Rh3PtGe4 (Pm)
functional: DFT-r2SCAN
bulk resistivity times mean free path along the axis where the product is largest: 70.0 ×10⁻¹⁶ Ω m²

Ca₂MnPt₂ (Immm)
functional: DFT-r2SCAN
bulk resistivity times mean free path along the axis where the product is largest: 26.5 ×10⁻¹⁶ Ω m²

Ho₃Mn₃Ga₂Si (P6̄2m)
functional: DFT-r2SCAN
bulk resistivity times mean free path along the axis where the product is largest: 130 ×10⁻¹⁶ Ω m²

Y₂CoGe₃ (Cm)
functional: DFT-r2SCAN
bulk resistivity times mean free path along the axis where the product is largest: 33.5 ×10⁻¹⁶ Ω m²

V4Ru5Ir (C2/m)
functional: DFT-r2SCAN
bulk resistivity times mean free path along the axis where the product is largest: 26.4 ×10⁻¹⁶ Ω m²

SrRuIr₂Ga₄ (R3̄m)
functional: DFT-r2SCAN
bulk resistivity times mean free path along the axis where the product is largest: 74.0 ×10⁻¹⁶ Ω m²

CoPd₂Pt₆ (P6̄m2)
functional: DFT-r2SCAN
bulk resistivity times mean free path along the axis where the product is largest: 27.1 ×10⁻¹⁶ Ω m²

Ba2MgPd3As4 (P-4m2)
functional: DFT-r2SCAN
bulk resistivity times mean free path along the axis where the product is largest: 60.3 ×10⁻¹⁶ Ω m²

Ti₅MnRu₆ (Immm)
functional: DFT-r2SCAN
bulk resistivity times mean free path along the axis where the product is largest: 18.5 ×10⁻¹⁶ Ω m²
degree of spin polarization of the current: -26 %

Ta₃W₂Cr (Cmmm)
functional: DFT-r2SCAN
bulk resistivity times mean free path along the axis where the product is largest: 15.5 ×10⁻¹⁶ Ω m²

CaLaMg (P4/nmm)
functional: DFT-r2SCAN
bulk resistivity times mean free path along the axis where the product is largest: 22.5 ×10⁻¹⁶ Ω m²
degree of spin polarization of the current: -10 %

V2MoFe (P4/mmm)
functional: DFT-r2SCAN
bulk resistivity times mean free path along the axis where the product is largest: 10.4 ×10⁻¹⁶ Ω m²
degree of spin polarization of the current: -23 %